Calculated properties

crystal & system & theory & remark & result \\
\hline
bare Pt(111) & reaction [C4H9S]* + MoCl5 → Cl* + [C4H9S]MoCl4 at a full inhibitor layer of butanethiol (bound by BuSH → C4H9S* + ½ H2; 5.4 per nm²), less one molecule per cell,, 1.67 nm² cell, gas at 10 Pa & transition-state theory on optB88-vdW//r2SCAN+rVV10 & not checked against measurements; a lower path may exist; from a constrained structure, not a true saddle; the products lie above the transition state; the separated products may be too high; the top may be a constrained point on the way into the layer; with estimated vibrations & log10 of the net rate per site in s⁻¹ at 250 °C, ignoring competing reactions -1.4; log10 of the net rate per site in s⁻¹ at 400 °C, ignoring competing reactions 0.3; log10 of the net rate per site in s⁻¹ at 550 °C, ignoring competing reactions 1.3 \\
clean (110) facet of W & reaction Hf(NMe2)4 → C8H23HfN4* + H* (by C-H scission; Hf(NMe2)4 = tetrakis(dimethylamido)hafnium) at a full inhibitor layer of 1-hexene (bound by BuCHCH2 → C6H11* + ½ H2; 3.4 per nm²), less one molecule per cell,, cell footprint 1.48 nm², gas pressure set to 10 Pa & transition-state theory on r2SCAN+rVV10 & not checked against measurements; assumes that the H is carried off; with estimated vibrations & log10 of the net rate per site in s⁻¹ at 150 °C, ignoring competing reactions -5.1; log10 of the net rate per site in s⁻¹ at 250 °C, ignoring competing reactions -5.5; log10 of the net rate per site in s⁻¹ at 350 °C, ignoring competing reactions -5.6 \\
(101) face of α-cristobalite (SiO2) bearing 4.9 NH2 groups per square nanometer & reaction Ru(tmm)(CO)3 → Ru(tmm)(CO)2* + CO (Ru(tmm)(CO)3 = tricarbonyl(trimethylenemethane)ruthenium), cell footprint 1.63 nm², gas pressure set to 10 Pa & transition-state theory on r2SCAN+rVV10 & this method missed its lab check on sticking probabilities; a lower path may exist; the slab has a lower form; the surface is metastable, as it has a lower form & log10 of the net rate per site in s⁻¹ at 150 °C, ignoring competing reactions -13.0; log10 of the net rate per site in s⁻¹ at 250 °C, ignoring competing reactions -10.5; log10 of the net rate per site in s⁻¹ at 350 °C, ignoring competing reactions -8.8; log10 of the net rate per site in s⁻¹ at 450 °C, ignoring competing reactions -7.5 \\
dimerized Si(100)-(2×1) slab bearing one NH2 per dimer along one side of the row and one H per dimer along the other & reaction Ru(tmm)(CO)3 → Ru(tmm)(CO)2* + CO (Ru(tmm)(CO)3 = tricarbonyl(trimethylenemethane)ruthenium) at a full inhibitor layer of butanethiol (bound by BuSH + NH2* → C4H9S* + NH3; 3.4 per nm²), less one molecule per cell,, cell footprint 1.18 nm², gas pressure set to 10 Pa & transition-state theory on optB88-vdW//r2SCAN+rVV10 & not checked against measurements; an unconfirmed saddle; the separated products may be too high; with estimated vibrations & log10 of the net rate per site in s⁻¹ at 150 °C, ignoring competing reactions -12.2; log10 of the net rate per site in s⁻¹ at 250 °C, ignoring competing reactions -9.9; log10 of the net rate per site in s⁻¹ at 350 °C, ignoring competing reactions -8.2 \\
amorphous HfO2 surface bearing 6.7 OH groups per nm² & reaction O-H* + HfCpCl3 → O-Hf(C5H5)Cl2* + HCl (HfCpCl3 = trichloro(cyclopentadienyl)hafnium) at a full inhibitor layer of acetylacetone (enol) (bound by Hacac + OH* → C5H7O2* + H2O; 3.3 per nm²), cell footprint 1.19 nm², gas pressure set to 10 Pa & transition-state theory on rev-vdW-DF2//r2SCAN+rVV10 & not checked against measurements; a surface atom is drawn up, over an unknown barrier; an unconfirmed saddle; one patch of a glass that a learned potential made; with estimated vibrations & log10 of the net rate per site in s⁻¹ at 150 °C, ignoring competing reactions -20.3; log10 of the net rate per site in s⁻¹ at 250 °C, ignoring competing reactions -17.0; log10 of the net rate per site in s⁻¹ at 350 °C, ignoring competing reactions -14.7 \\
bare Co(0001) & reaction [C4H7O]* + MoO2Cl2 → Cl* + [C4H7O]MoO2Cl* at a full inhibitor layer of butanal (bound by butanal → C4H7O* + ½ H2; 6.1 per nm²), less one molecule per cell,, 1.47 nm² cell, gas at 10 Pa & transition-state theory on rev-vdW-DF2//r2SCAN+rVV10 & not checked against measurements; from a constrained structure, not a true saddle; the product can fall back, so it assumes a further step that takes 1 s; the reference layer relaxed to a lower form; the top may be a constrained point on the way into the layer; with estimated vibrations & log10 of the net rate per site in s⁻¹ at 250 °C, ignoring competing reactions -3.1; log10 of the net rate per site in s⁻¹ at 400 °C, ignoring competing reactions -5.4; log10 of the net rate per site in s⁻¹ at 550 °C, ignoring competing reactions -6.8 \\
bare CoSi2(111), ending in a Si-Co-Si trilayer & reaction [C6H5N]H* + MoO2Cl2 → [C6H5N]MoOCl2(OH)* at a full inhibitor layer of aniline (bound by aniline → C6H6N* + H*; 3.6 per nm²), 1.10 nm² cell, gas at 10 Pa & transition-state theory on rev-vdW-DF2//r2SCAN+rVV10 & not checked against measurements; an unconfirmed saddle; the product can fall back, so it assumes a further step that takes 1 s; with estimated vibrations & log10 of the net rate per site in s⁻¹ at 250 °C, ignoring competing reactions -13.8; log10 of the net rate per site in s⁻¹ at 400 °C, ignoring competing reactions -13.9; log10 of the net rate per site in s⁻¹ at 550 °C, ignoring competing reactions -14.0 \\
amorphous Ta2O5 surface bearing 4.7 OH groups per nm² & reaction O-H* + Ru(cymene)(chd) → O-Ru(cymene)(chd·H)* (Ru(cymene)(chd) = (1,3-cyclohexadiene)(p-cymene)ruthenium), cell footprint 1.27 nm², gas pressure set to 10 Pa & transition-state theory on HSE06-D3(BJ)//r2SCAN+rVV10 & r2SCAN+rVV10 missed its lab check on sticking probabilities; a lower path may exist; one patch of a glass that a learned potential made; other bonds change too; the product can fall back, so it assumes a further step that takes 1 s; the slab has a lower form & log10 of the net rate per site in s⁻¹ at 150 °C, ignoring competing reactions -7.9; log10 of the net rate per site in s⁻¹ at 250 °C, ignoring competing reactions -6.9; log10 of the net rate per site in s⁻¹ at 350 °C, ignoring competing reactions -8.1; log10 of the net rate per site in s⁻¹ at 450 °C, ignoring competing reactions -9.3 \\